a-InGaZnO4 (cooling rate 270 K/ps), Zn atom (bonded to 4 O; 3.57 Å from the defect) at an O vacancy holding one H (charge +1; as H on metal; the missing O was bonded to 1 In, 1 Ga and 1 Zn; nearest metals Ga at 2.0 Å, In at 2.1 Å, Zn at 2.7 Å, In at 3.1 Å and Ga at 3.4 Å) by DFT (r2SCAN) (remark: such values missed their lab check; a learned potential made the glass; the sign means little, as η is near 1) → quadrupole coupling C_Q of ⁶⁷Zn 18.1 MHz, field-gradient asymmetry η 0.90
a free-standing (011) film of 8 cation layers cut from polar orthorhombic (Pca21) ZrO2, polar axis c, with 3 × (O replaced by 2 F) on each face per 38 Å² cell by one-shot HSE06 on r²SCAN+rVV10 orbitals and geometries (remark: not checked against measurements; includes the effect of the field from its faces' net charge; rough, as the bare film leaves this phase) → energy change from the bare film (per O replaced by 2 F, taking up HF and giving off H2O, negative if favorable) -1.458 eV
reaction cyclo[CH(SiH3)CHCHCHCH]* → (Cp)* + SiH3* on Si-terminated TaSi2(10-12) by harmonic transition-state theory on RPBE//rev-vdW-DF2 (remark: an adsorbed state has a lower form, perhaps behind a barrier) → log10 of the forward rate constant in s⁻¹ (200 °C) 11.2, log10 of the forward rate constant in s⁻¹ (300 °C) 11.5, log10 of the forward rate constant in s⁻¹ (400 °C) 11.7
wurtzite GaN alloyed with Sr and Hf at 25% and 25% of the cation sites, respectively, no applied stress, one SQS realization with cell contents Ga24Sr12Hf12N48, uniformly poled (one domain) by hybrid DFT (HSE06) (remark: not checked against measurements) → piezoelectric constant e33 1.52 C/m², piezoelectric constant e31 -0.41 C/m², piezoelectric constant e15 -0.25 C/m², piezoelectric constant e31,f of a clamped film -1.28 C/m²